When the (10$\bar{1}$4) facet of AgBiS$_2$ (silver bismuth sulphide) (#166) (terminated by AgBiS$_2$ over AgBiS$_2$) is calculated with r2SCAN meta-GGA, the tensile surface stress averaged over directions is 0.9 N/m.
When the (111) surface of simple cubic Bi (Pm-3m) (ending in half a plane of Bi over Bi) is calculated with r2SCAN+rVV10, the tensile surface stress averaged over directions is 0.4 N/m.
When the (1 1 0) facet of ScTiFe$_4$ (#216) (terminated by half a plane of Fe over ScTiFe$_2$) is calculated with r2SCAN meta-GGA, the tensile surface stress averaged over directions is 1.2 N/m.
When the (01-12) surface of ScSnO2 (R-3m) (ending in O over ScSn) is calculated with r2SCAN meta-GGA, the tensile surface stress averaged over directions is 0.7 N/m.
When the (0 0 1) facet of Pr$_4$N$_2$Te$_3$ (#62) (terminated by Te over Pr) is calculated with r2SCAN+rVV10 (remark: 4f levels left out), the tensile surface stress averaged over directions is 0.6 N/m.
We ran r2SCAN meta-GGA on the (0 0 1) facet of SrCu$_2$As$_2$ (#139) (terminated by half a plane of Sr over As) and found that its tensile surface stress averaged over directions is 0.6 N/m.
We ran r2SCAN+U on the (0 0 1) facet of wolframite-type manganese(II) molybdate (#13) (terminated by O over O) and found that its tensile surface stress averaged over directions is -0.3 N/m.
We ran r2SCAN meta-GGA on the (0 0 1) facet of NbIrSi (#62) (terminated by Nb over Si) and found that its tensile surface stress averaged over directions is 2.9 N/m.
When the (0 1 0) facet of Sr$_2$V$_2$O$_7$ (distrontium divanadate) (#12) (terminated by Sr over 2 O) is calculated with r2SCAN meta-GGA, the tensile surface stress averaged over directions is 0.1 N/m.
When the (1 0 $\bar{1}$) facet of BaSe$_2$ (barium diselenide) (#15) (terminated by Se over Ba) is calculated with r2SCAN+rVV10, the tensile surface stress averaged over directions is 0.8 N/m.
We ran r2SCAN meta-GGA on the (1 0 1) facet of BaCo$_2$Ge$_2$ (#139) (terminated by Ge over Co) and found that its tensile surface stress averaged over directions is -0.1 N/m.
We ran r2SCAN meta-GGA on the (1 1 1) facet of Y$_2$Ir$_5$B$_4$ (#69) (terminated by half a plane of Ir over Y) and found that its tensile surface stress averaged over directions is 1.6 N/m.
When the (0 1 1) facet of La$_5$AuSe$_4$ (#71) (terminated by half a plane of Au over La) is calculated with r2SCAN+rVV10, the tensile surface stress averaged over directions is 0.7 N/m.
When the (0 1 0) facet of Ba$_3$BiRuIrO$_9$ (#9) (terminated by half a plane of Ba$_2$Bi$_2$O$_2$ over 4 O) is calculated with r2SCAN meta-GGA, the tensile surface stress averaged over directions is 1.2 N/m.
We ran r2SCAN meta-GGA on the (011) surface of Zn2NiO4 (Imma) (ending in half a plane of Ni over Zn) and found that its tensile surface stress averaged over directions is -1.6 N/m.
We ran r2SCAN meta-GGA on the (0001) facet of ZrCu$_2$P$_2$ (#164) (terminated by Cu over P) and found that its tensile surface stress averaged over directions is -1.4 N/m.
When the (1 0 0) facet of Sc$_2$S (#129) (terminated by Sc$_2$S over Sc$_2$S) is calculated with r2SCAN meta-GGA, the tensile surface stress averaged over directions is 1.3 N/m.
When the (1 0 0) facet of YPt$_3$P (#99) (terminated by half a plane of YPt over Pt$_2$P) is calculated with r2SCAN meta-GGA, the tensile surface stress averaged over directions is 1.9 N/m.
When the (100) surface of Co2VSi (Fm-3m) (ending in half a plane of Co over VSi) is calculated with r2SCAN meta-GGA, the tensile surface stress averaged over directions is 3.5 N/m.
When the (0001) surface of SrAg4Sb2 (R-3m) (ending in Ag over Ag and Sb) is calculated with r2SCAN meta-GGA, the tensile surface stress averaged over directions is -0.7 N/m.
We ran r2SCAN meta-GGA on the (0 1 1) facet of Mg$_6$In$_5$Sn (#71) (terminated by half a plane of Sn over Mg) and found that its tensile surface stress averaged over directions is 0.5 N/m.
When the (001) surface of BaAl2Si2 (Pnma) (ending in Ba over Si) is calculated with r2SCAN meta-GGA, the tensile surface stress averaged over directions is 0.1 N/m.
When the (1 1 2) facet of CaNiZnSi$_2$ (#119) (terminated by Si over CaNiZn) is calculated with r2SCAN meta-GGA, the tensile surface stress averaged over directions is 0.4 N/m.
We ran r2SCAN meta-GGA on the (1 0 0) facet of L21 Pd$_2$MnSn (terminated by half a plane of Pd over MnSn) and found that its tensile surface stress averaged over directions is 1.1 N/m.